Q: What does RPBE-D3//r2SCAN+rVV10 give for MeOH adsorbed on GaN(10-10), with one NH2 on each top Ga and one H on each top N (molecularly adsorbed at 1.01 per nm²) (remark: not checked against measurements)?
A: The E_slab+ads − E_slab − E_ads,free is -0.59 eV.

Task: estimate the r2SCAN+rVV10 result for antipolar orthorhombic (Pbca) HfO2 with Si on 3.12% of the cation sites and Sn on 3.12% of the cation sites (stress-free, one quasi-random Hf30SiSnO64 cell) (remark: not checked against measurements).
Answer: pseudocubic short-axis length 4.981 Å, length of the middle pseudocubic axis 5.045 Å and longest pseudocubic lattice parameter 5.201 Å

Q: What does r2SCAN+rVV10 on rescaled rev-vdW-DF2 geometries give for the outward P diffusion step at the Al₃Sc(111) surface terminated by Al and Sc (1.1 P atoms/nm², from the lowest-energy site at a depth of 2.15–4.3 Å to the lowest-energy site within 2.15 Å below the surface) (remark: not checked against measurements; a host atom moved far off its site; metastable, as a structure with a displaced host atom lies over 1 eV lower; the saddle leads to a state with a displaced host atom; not the effective barrier, as the route passes a lower minimum that would trap the atom)?
A: The energy of the saddle point relative to the starting site, without zero-point energy is 0.40 eV.

Q: What does DFT-HSE06 give for O vacancy near the amorphous ZrO₂/amorphous Al₂O₃ interface (site in the amorphous Al₂O₃ film, 0.1 Å off interface 1, bonds to 2 aluminum and 1 zirconium) (remark: one site in one model; the glass itself may hold the carrier; this method missed its lab check)?
A: The thermodynamic transition level ε(0/-1) relative to the valence band maximum of amorphous ZrO₂ is 4.66 eV, the EC − Et (0/-1, a-ZrO₂) is 0.41 eV, the thermodynamic transition level ε(0/-1) relative to the valence band maximum of amorphous Al₂O₃ is 4.70 eV and the EC − Et (0/-1, a-Al₂O₃) is 0.74 eV.